DFT results

monocation [Hg(C5H7O2)(H2O)3]⁺ in water solution, roughly seesaw, singlet, ligand bound by 1 C; ligand, in any protonation state: acetylacetonate / ωB97M-V/SMD//B3LYP-D4 with no outer waters / Wiberg bond order between mercury and the coordinating carbon of the ligand: 0.57 / smallest Hg–O(water) Wiberg bond index (WBI): 0.04 / max Wiberg BO for Hg–aqua bonds: 0.18
*CF3C(O)CCOH → *CF3C(O)CCO + *H over Rh(100) / rev-vdW-DF2 (remark: this method missed its lab check) / forward activation barrier from the adsorbed reactant: 1.22 eV / saddle-point energy with respect to the gaseous reactant: -3.31 eV
Si_db + O (site back-bonded to three Si) near the interface of an Al2O3 film on a Si(001) substrate, 0.9 Å beneath the top (001) surface of Si in contact with Al2O3, interface 1 / r²SCAN (remark: one site in one model; the site was built around H, so may be tight; a lower structure may be missing; the passivant also bonds to other atoms; not checked against measurements) / passivation reaction energy ΔEr (products minus reactants, O2 molecules as the atom reservoir, EF at mid-gap of Si): -3.84 eV / reaction energy for defect + H2O → passivated defect + H2 (negative if exothermic), Fermi level at midgap of Si: -1.35 eV
the reaction CH2CCH* → CH2C* + CH* on Al-terminated Ni2Al3(10-11) / rev-vdW-DF2 (remark: this method missed its lab check; a much lower path may exist) / forward activation barrier from the adsorbed reactant: 1.96 eV